Computed values

ZnAl2SiO6 (R3) by QSGW => theoretical smallest direct gap 8.795 eV
antiperovskite Mg₃NAs (Pm-3m, no. 221), under 2.5 GPa pressure by HSE06 => theoretical smallest direct gap 2.315 eV
Hf₂N₂Se (P6₃/mmc, no. 194), biaxial ε_∥ = +1.5%, (0001) plane by DSH => theoretical smallest direct gap 2.788 eV
Zn₄InGaO₇ (P6₃/mmc, no. 194), under uniaxial strain of +3% in the [1-100] direction by HSE06 => theoretical smallest direct gap 2.717 eV
BeZnS2 (I-42d) by PBEsol => theoretical smallest direct gap 2.981 eV
Ba₄PbO₅ (I4, no. 79), +3% biaxial strain in (001), no Poisson relaxation by HSE06 => theoretical smallest direct gap 3.965 eV
ZrSnO4 (I-4m2), +2.4% biaxial strain in the (001) plane, other dimensions held by HSE06 => theoretical smallest direct gap 4.826 eV
Mg3Cd2HgS6 (P3m1) by B3LYP => theoretical smallest direct gap 2.411 eV
ZnInGaTe₂S₂ (P1, no. 1) by HSE06 => theoretical smallest direct gap 1.949 eV
Sc₄In₃N₇ (R3m, no. 160), under uniaxial strain of -4.5% in the [0001] direction by HSE06 => theoretical smallest direct gap 2.664 eV
Fr6Se2IBr (P-6m2), +2% biaxial strain in the (0001) plane by DD-r²SCANH => theoretical smallest direct gap 3.153 eV
Ba₂CaO₃ (C2/c, no. 15), under +3.6% shear between [001] and [010] by r²SCAN+D4 => theoretical smallest direct gap 3.750 eV
CdHgS₂ (I-42d, no. 122) by HISS+SOC => theoretical smallest direct gap 1.626 eV
Sc₂InN₃ (C2/c, no. 15) by HSE06 => theoretical smallest direct gap 2.605 eV
Ga₂PAs (P3m1, no. 156), biaxial ε_∥ = -0.5%, (0001) plane by LDA => theoretical smallest direct gap 0.801 eV; vs observed: GaP0.5As0.5 (alloy, F-43m): smallest direct gap 2.04 eV (polycrystal, 1e+17 carriers per cm³, 300 K, electroreflectance)
CuBC₄N₄ (P-43m, no. 215), biaxial ε_∥ = -0.8%, (001) plane by r2SCAN => theoretical smallest direct gap 3.583 eV
Cs₂AuGaH₆ (Cm, no. 8) by HSE06 (remark: doubtful: it relaxed to a cell whose proportions differ from the given one's by over 8%) => theoretical smallest direct gap 5.028 eV
YAuOSe (P4/nmm, no. 129) by MS2 => theoretical smallest direct gap 0.664 eV
BaSr₂Sb₂ (P-3m1, no. 164) by HSE06 (remark: doubtful: two programs disagree under PBEsol) => theoretical smallest direct gap 2.115 eV
NaYIn₂Cl₆ (R3, no. 146), lattice fixed to that of NaScIn₂Cl₆ by DD-PBE0 => theoretical smallest direct gap 5.276 eV
Ti₂PtS₄Se₂ (C2/m, no. 12) by r²SCAN+D3(BJ) => theoretical smallest direct gap 0.401 eV
HgGa4P4Se (R3m), +1.5% biaxial strain in the (0001) plane by DD-r²SCANH+SOC => theoretical smallest direct gap 1.570 eV
P₂SSe₂ (R-3m, no. 166) by HSE06+D3 => theoretical smallest direct gap 0.825 eV
MgAg₂GeO₄ (I-4, no. 82) by r2SCAN => theoretical smallest direct gap 0.997 eV
K₃NbO₄ (I4/mmm, no. 139) by HSE06 => theoretical smallest direct gap 1.902 eV
MgCd₂S₃ (P3m1, no. 156) by HSE06@PBE => theoretical smallest direct gap 2.547 eV
KCsS (P6₃/mmc, no. 194) by LDA => theoretical smallest direct gap 1.492 eV
B₅P₂AsBi₂ (C2, no. 5), under 10 GPa pressure by GW (G0W0 from r²SCAN) => theoretical smallest direct gap 2.124 eV
Cd₅MgS₄Te₂ (P3m1, no. 156) by HISS => theoretical smallest direct gap 1.110 eV, hole mass (harmonic mean over directions) 0.350 m_e
InPO₄ (I-4, no. 82) by PBEsol => theoretical smallest direct gap 3.812 eV
XeF₂ (I4/mmm, no. 139), under 4 GPa pressure by DSH+SOC => theoretical smallest direct gap 5.914 eV
CuPS (Pnma, no. 62) by HSE12s (remark: doubtful) => theoretical smallest direct gap 0.789 eV